According to r²SCAN on HSE06 geometries, the P–Sc complex (P(Si)–Sc(Si)) in 4H-SiC (4H polytype, charge +1, spin 1/2, on the quasi-cubic site of Si and the quasi-cubic site of Si, about C1 symmetry, nucleus: Si with 4 C at 1.86 to 1.88 Å, 1.86 Å from the atom with the most spin) (remark: the isotropic part lacks core polarization) has a ²⁹Si isotropic hyperfine coupling constant of 23.8 MHz and an anisotropic part b of the silicon-29 hyperfine interaction (where A∥ = a + 2b) of -1.16 MHz.

At the PBEsol on HSE06 geometries level, the Ca–H complex (Ca(Y)–H(i)) in cubic Y2O3 (charge -1, spin 1/2, on the Y site with 6 O at a mean 2.28 Å, about C1 symmetry, nucleus: O with 4 Y at 2.26 to 2.31 Å and 1 H at 2.51 Å, 2.51 Å from the atom with the most spin) (remark: this charge is never the stable one) shows a ¹⁷O hyperfine coupling (A_xx + A_yy + A_zz)/3 of -11.8 MHz, a ¹⁷O anisotropic HFCC A_aniso (A∥ = A_iso + 2A_aniso) of -9.41 MHz, a ¹⁷O C_Q of -0.88 MHz and a spin density integrated over the atom's Voronoi cell of 0.059 electrons.

At the RPBE//rev-vdW-DF2 level, the surface reaction SiH3CH3_ad → SiH2CH3_ad + H_ad on Si-terminated Mo3Si(110) in the presence of 8.9 coadsorbed Cl per nm² (A = 1.35 nm²) (remark: the layer rearranges into a higher form than its reference, and a lower one may exist; only an estimate, as no saddle converged; it binds differently on the clean surface) shows a transition-state energy relative to that on the clean surface, both referenced to the gas phase of 2.50 eV.

At the B3LYP-D4/C-PCM level, the intermediate formed during F⁻-induced Ge–Si scission of the SiGe model cluster GeH2(SiH3)-SiH3 in water (2 further explicit waters, etchant at 1 mol/L, direct path with no adduct; at this point: with the bond broken and a new group on the center) shows a Ge(central)–Si(leaving) bond length of 4.266 Å.

According to hybrid DFT (HSE06), the N–H complex (N(O)–H(i)) in bixbyite In2O3 (μ_tot(q = +3) = 1 μB, μ_tot(q = +2) = 0 μB, q = +3 in a metastable atomic configuration) (remark: it has rearranged away from the named sites; one charge is never the lowest (negative U); the pair isn't bound at some charges; the host also self-traps holes; such energies were too low in their lab check) has a vertical photoionisation energy for hole release from charge state +3 of 1.99 eV.

At the r²SCAN+rVV10//rev-vdW-DF2 level, atomic F adsorbed on Ru/Si-terminated CsCl-type RuSi(110) precovered with 12.3 F per nm² (A = 0.97 nm²) (remark: the same calculation in rev-vdW-DF2 missed its lab check on clean surfaces; the surface itself rearranges; the layer rearranges into a lower form than its reference; the layer has a lower arrangement that the search missed; may include a further rebuilding of the surface) shows an adsorption energy, with more negative values meaning stronger binding of -4.11 eV.

At the r²SCAN+rVV10 level, the band of the O-H stretch of weakly hydrogen-bonded OH bonded to Si (the 2nd highest in wavenumber of 3 such; one mode per cell) at the reacting site after the step Zr-O-H* + HfCl4 → Zr-O-HfCl3* + HCl (earlier: ZrCl4 binds at O-H and loses Cl as HCl, then H2O replaces the grafted group's Cl with OH, releasing HCl (three times)) on α-cristobalite SiO2(101) with 4.9 single silanols per nm² (1.6 nm² cell) (remark: such values missed their lab check in r2SCAN+rVV10; the product may have lower forms) shows a harmonic vibrational frequency of 3694 1/cm and a vibrational wavenumber in the harmonic approximation with hydrogen exchanged for deuterium of 2690 1/cm.

At the HSE06 on r²SCAN geometries level, an H atom (neighbours Ga at 1.64 Å (which has 3 O), Ga at 1.84 Å (3 O); nearest O at 2.65 and 2.74 Å) at an O vacancy holding one H (charge 0; as H on metal; the missing O was bonded to 2 Ga and 1 Zn; nearest metals Ga at 1.8 Å, Ga at 1.8 Å, In at 3.0 Å, Zn at 3.1 Å and Zn at 4.0 Å) in a-InGaZnO4 at a low density of 5.24 g/cm³ (remark: a learned potential made the glass; this form is never the stable one in HSE06) shows a site-projected s spin magnetisation (PAW sphere) of 0.006 electrons.